* Ca2Mg5Y(100) surface (space group No. 139), 8.0 Å film: HSE06 calculated band gap 0.00 eV
* Ta2Ni3 (space group No. 129): r2SCAN density of states within about 0.4 eV of the Fermi level 0.462 states/eV per atom
* VSiO3, (001)-cut slab, about 10 Å thick (on the ordered crystal's own axes): r2SCAN (remark: not the ground state) largest spin moment on one atom 2.363 μB
* MgRh2Ni(100) surface (space group No. 119), 5.6 Å film: HSE06 work function 4.37 eV